First-principles data

1. gaseous MnCpF⁻, septet, anion of: (cyclopentadienyl)fluoromanganese: ωB97X-D3(BJ) (remark: a ground state's spin is unsure; the ion may have a lower form) shortest Mn-C distance (center to ligand) 2.475 Å, longest Mn-C distance (center to ligand) 2.738 Å, Mn-F distance 1.938 Å, Cp-Mn-F angle 117 degrees